{"compound": "orthorhombic Fe4Co2Pt5Ni5", "space_group": "Amm2", "system": "neutral Co on the Ni site (CoNi) (site 4 of 4), 32 atoms/cell", "method": "PBEsol", "density of states N(E) averaged over approximately E_F ± 0.4 eV [states/eV per atom]": 0.873, "spin polarization near the Fermi level [%]": -46.90, "total magnetic moment per cell [μ_B]": 41.16, "max. atomic spin moment m_s [μ_B]": 2.983}
{"compound": "orthorhombic W3GeSi5", "space_group": "Fmm2", "method": "MS-B86bl", "density of states N(E) averaged over approximately E_F ± 0.4 eV [states/eV per atom]": 0.132}
{"compound": "monoclinic Ni4AgCu4Sn3", "space_group": "Cm", "method": "r²SCAN+SOC", "density of states N(E) averaged over approximately E_F ± 0.4 eV [states/eV per atom]": 0.477}
{"compound": "V16SiC4", "space_group": "C2/m", "method": "HSE12", "density of states N(E) averaged over approximately E_F ± 0.4 eV [states/eV per atom]": 0.406}
{"compound": "rhombohedral Mg2Sc3MnS8", "space_group": "R-3m", "method": "r²SCAN", "density of states N(E) averaged over approximately E_F ± 0.4 eV [states/eV per atom]": 0.146, "spin polarization near the Fermi level [%]": 99.71, "max. atomic spin moment m_s [μ_B]": 3.958}
{"compound": "SrCeI4", "space_group": "C2/c", "method": "v2-sregTM", "density of states N(E) averaged over approximately E_F ± 0.4 eV [states/eV per atom]": 0.494, "spin polarization near the Fermi level [%]": 79.94, "max. atomic spin moment m_s [μ_B]": 1.321}
{"compound": "tetragonal Pt5CdP", "space_group": "P4/mmm", "system": "neutral Cd on the P site (CdP), 28 atoms/cell", "method": "HSE06", "density of states N(E) averaged over approximately E_F ± 0.4 eV [states/eV per atom]": 0.457}
{"compound": "Cr2NbMoN4", "space_group": "P3m1", "method": "r²SCAN", "density of states N(E) averaged over approximately E_F ± 0.4 eV [states/eV per atom]": 0.512}